DFT results

We ran LDA on LiGaSSe (P3m1) and found that its DOS near E$_F$ (about ±0.2 eV) is 0.200 states/eV per atom.
We ran r2SCAN on Cu1 Ir1 Ti2 (No. 123) and found that its DOS near E$_F$ (about ±0.2 eV) is 0.775 states/eV per atom and its average band velocity magnitude at E$_F$ is 2.282 10⁵ m/s.